| compound | space group | system | theory | remark | result |
|---|---|---|---|---|---|
| β-diniobium carbide | - | interstitial phosphorus atom (P_{i}) | r²SCAN | with one C atom pushed out of its site | lattice volume expansion due to a single phosphorus interstitial 13.6 Å3 |
| chernovite-(Y) (yttrium arsenate) | - | interstitial phosphorus atom (P_{i}) | r²SCAN | - | lattice volume expansion due to a single phosphorus interstitial 12.5 Å3; difference in total cell magnetic moment (with minus without one interstitial P atom) 1 μB |
| thortveitite-type scandium pyrogermanate | C2/m | interstitial phosphorus atom (P_{i}) | r²SCAN | - | lattice volume expansion due to a single phosphorus interstitial 11.7 Å3; difference in total cell magnetic moment (with minus without one interstitial P atom) 1 μB |
| Fe5SiB2 | I4/mcm | interstitial phosphorus atom (P_{i}) | r²SCAN | with one B atom pushed out of its site | lattice volume expansion due to a single phosphorus interstitial 10.7 Å3 |
| HgSb2 | P-3m1 | interstitial phosphorus atom (P_{i}) | r2SCAN+rVV10 | - | lattice volume expansion due to a single phosphorus interstitial 44.2 Å3; difference in total cell magnetic moment (with minus without one interstitial P atom) 0.00 μB |
| Ca2GdO3 | P-3m1 | interstitial phosphorus atom (P_{i}) | r²SCAN | with one O atom pushed out of its site | lattice volume expansion due to a single phosphorus interstitial 40.1 Å3 |
| akimotoite (magnesium metasilicate) | - | interstitial phosphorus atom (P_{i}) | r²SCAN | - | lattice volume expansion due to a single phosphorus interstitial 34.5 Å3; difference in total cell magnetic moment (with minus without one interstitial P atom) 1 μB |
| ScRhAl5 | P4/mmm | interstitial phosphorus atom (P_{i}) | r²SCAN | - | lattice volume expansion due to a single phosphorus interstitial 15.1 Å3; difference in total cell magnetic moment (with minus without one interstitial P atom) 0.00 μB |